Computed values

Q: What does r2SCAN give for Y_i in a-SiCN:H ([H] = 21 at.%) (q = +1, E_F = E_g/2 above the VBM, average of the lowest-energy sites of all cells) (remark: not checked against measurements; the glass is a bond-switching model; the guest binds to a flaw of the glass in some cells; the glass settled further in some cells)?
A: The solution energy (against bulk Y) is -2.30 eV and the solution energy (against a free Y atom) is -6.41 eV.

Q: What does HISS give for B_Si near the interface of SiO2 with the polar (0001) and (000-1) faces of 4H-SiC (3.7 Å inside 4H-SiC from interface 1, SiO2/4H-SiC on the (0001) Si face) (remark: one site in one model; the same calculation in HSE06 missed its lab check)?
A: The transition level above valence band of 4H-SiC (0/-1) is 0.82 eV.

Task: estimate the PBEsol ΔSCF on HSE06 geometries result for an O atom (bonded to 1 H at 1.01 Å and 2 Al at 1.75 to 1.85 Å; bonded to the added H; 2.3 Å into the amorphous Al2O3 from the interface) at an O vacancy with added 2 H (charge +4; 2.0 Å into the amorphous Al2O3 from the interface) in a stack of a-Al2O3/a-SiO2 stack (remark: atoms' shifts narrowly missed their lab check; one small model of the interface; includes a wider rearrangement of the stack; an unsure alignment; atoms move off their sites; the passivant doesn't stay bonded at the defect).
Answer: core-level O 1s binding-energy shift (relative to the same atom without the defect) 3.61 eV, initial-state part of the O 1s shift (relative to the same atom without the defect) 3.36 eV and final-state (screening) part of the O 1s shift (relative to the same atom without the defect) 0.25 eV

Q: What does r²SCAN-D4//ωB97X-D3(BJ) give for the gas-phase ion-pair formation e⁻ + Sc(SMe)3 → Sc(SMe)2⁺ + SMe⁻ + e⁻ (remark: not checked against measurements)?
A: The thermochemical threshold energy at 0 K is 7.97 eV.

Task: estimate the r²SCAN on HSE06 geometries result for a substitutional Si atom next to a substitutional Mg atom in diamond (carbon) (charge +1, spin 1/2, about Cs symmetry, nucleus: C with 4 C at 1.52 to 1.55 Å, 2.34 Å from the atom with the most spin, mean of 2 alike) (remark: probably depends on the cell's size; in a test radical the isotropic part was over 25% off the all-electron value).
Answer: isotropic ¹³C hyperfine coupling a 12.3 MHz and axial ¹³C hyperfine coupling b (A∥ = a + 2b) 4.35 MHz

Task: estimate the CCSD(T)//ωB97X-D3(BJ) result for the reaction TaCl4(NH2)(g) + e⁻ → TaCl4(g) + NH2⁺(g) + 2e⁻ (remark: not checked against measurements).
Answer: thermochemical threshold energy at 0 K 14.80 eV

Q: What does LAK on r²SCAN geometries give for an In atom (neighbours O at 2.14, 2.17, 2.18, 2.25 and 2.28 Å; H at 1.85 Å; nearest metal In at 3.21 Å; 1.85 Å from the defect) at interstitial H (charge -1; as H on metal; nearest metals In at 1.9 Å, In at 2.8 Å, In at 2.8 Å, In at 3.1 Å and In at 3.5 Å) in In2O3 with an amorphous structure (remark: such values missed their lab check, which had only other elements; a learned potential made the glass; usually not the lowest form at this charge; the sign means little, as η is near 1)?
A: The quadrupole coupling C_Q of ¹¹⁵In is 84 MHz and the field-gradient asymmetry η is 0.91.

Task: estimate the PBEsol + Landauer transport result for Ag at the grain boundary of a Σ5 (001) twist bicrystal of fcc Rh (dopant on Rh site, 1.38 dopant atoms/nm²) (remark: the same calculation in r2SCAN missed its lab check on pure metals' clean boundaries; may not be converged).
Answer: specific resistance added to the clean boundary's 0.038 fΩ m², specific resistance 0.459 fΩ m², mean electron reflection probability 52.1 % and Landauer conductance per area 1.134 ×10¹⁵ S/m²

Task: estimate the r2SCAN result for a Ga atom (bonded to 4 O; 2.34 Å from the defect) at interstitial H (charge +1; as a hydroxyl; nearest metals Ga at 2.3 Å, In at 2.8 Å, Ga at 3.0 Å, Zn at 3.1 Å and Ga at 3.2 Å) in a-InGaZnO (In:Ga:Zn = 1:4:1) (remark: not checked against measurements; a learned potential made the glass; includes a lasting rearrangement of the glass; without the cell's charged background, about 0.2 eV higher per unit of positive charge; with the core hole its sign may differ).
Answer: initial-state Ga 1s binding-energy shift (relative to its element's mean in the defect-free film) -0.05 eV and initial-state Ga 1s binding-energy shift (relative to the same atom without the defect) 0.23 eV

Q: What does r²SCAN+rVV10 in VASP give for CoCp2 adsorbed on W(110), with half a layer of O in threefold hollows (2×1) (not dissociated, surface concentration 0.88E14 cm-2) (remark: not checked against measurements)?
A: The adsorption energy (negative if bound) is -1.36 eV.

Q: What does transition-state theory on r²SCAN+rVV10 give for the reaction O-Hf(C5H5)(NMe2)2* + H2O → O-Hf(C5H5)(NMe2)(OH)* + HNMe2 (co-reactant's ligand exchange; following O-H* + HfCp(NMe2)3 → O-Hf(C5H5)(NMe2)2* + HNMe2; the grafted Hf is bonded to one O and one OH of the surface) on amorphous HfO2 with 6.7 OH groups per square nanometer (A = 1.19 nm² per surface cell) (remark: this method missed its lab check on barriers; a higher saddle may lie on the way; one patch of a glass that a learned potential made; the barrier may be largely the molecule's release from another site)?
A: The log10 of the rate of crossing the barrier in s⁻¹ (from the gas at 1 Torr, per free site, 200 °C) is 3.5, the log10 of the rate of crossing the barrier in s⁻¹ (from the gas at 1 Torr, per free site, 300 °C) is 3.3, the log10 of the rate of crossing the barrier in s⁻¹ (from the gas at 1 Torr, per free site, 400 °C) is 3.2, the log10 of the rate constant of crossing the barrier in s⁻¹ (from the adsorbed state, 100 °C) is 3.1, the log10 of the rate constant of crossing the barrier in s⁻¹ (from the adsorbed state, 200 °C) is 5.1 and the log10 of the rate constant of crossing the barrier in s⁻¹ (from the adsorbed state, 300 °C) is 6.4.

Task: estimate the rev-vdW-DF2 result for tin replacing one titanium atom 2.8 Å below the C54 TiSi2(131) surface terminated by silicon and titanium (cell edges a₀ < b₀ < c₀).
Answer: height of Sn above the clean surface's top atoms -2.73 Å, displacement of Sn from the lattice site 0.12 Å, distance from Sn to the nearest Si 2.72 Å, distance from Sn to the nearest Ti 3.00 Å, Bader charge of Sn 0.15 e and largest displacement of a host atom 0.76 Å

Q: What does optB88-vdW//rev-vdW-DF2 give for cyclo-CH2CH2CH2CH2CH2_ads at the Al/Ru-terminated RuAl(110) surface (remark: the same calculation in rev-vdW-DF2 missed its lab check)?
A: The adsorption energy (negative if bound) is -0.79 eV and the formation energy (against CH4(g) and H2(g)) is 2.69 eV.

Q: What does r²SCAN+rVV10 give for the reaction O-Ti(OtBu)3* + H2O → O-Ti(OH)(OtBu)2* + tBuOH (co-reactant's ligand exchange; following O-H* + Ti(OtBu)4 → O-Ti(OtBu)3* + tBuOH; the grafted Ti is bonded to one O of the surface) on low-cristobalite SiO2(101) carrying 4.9 single (Q³) SiOH groups per 100 Å² (in-plane supercell area of 1.63 nm²) (remark: charges from the smooth valence density)?
A: The Bader charge of the reacting Ti atom at the transition state is 2.30 e.

Q: What does transition-state theory on r²SCAN+rVV10 give for a stepped Cu(100) surface with a single Sb adatom at a close-packed step (remark: this method missed its lab check on barriers)?
A: The rate per path of hopping along the step's foot (25 °C) is 1.6e+07 s⁻¹, the rate per path of hopping along the step's foot (100 °C) is 1.7e+08 s⁻¹, the rate per path of hopping along the step's foot (250 °C) is 2.6e+09 s⁻¹ and the rate per path of hopping along the step's foot (400 °C) is 1.2e+10 s⁻¹.

Q: What does HSE06 ΔSCF on r²SCAN+rVV10 geometries give for a C atom (bonded to 2 H, C and S) of intact adsorbed HexSH on hydroxylated anatase TiO2(001), with 4.7 terminal OH per nm² (coverage 0.78 per nm²) (remark: its lab check passed, but had no case like this; the real surface's full reconstruction is left out)?
A: The core-level C 1s binding energy (from the vacuum level of the adsorbate-free surface, calibrated to one measured line) is 290.98 eV.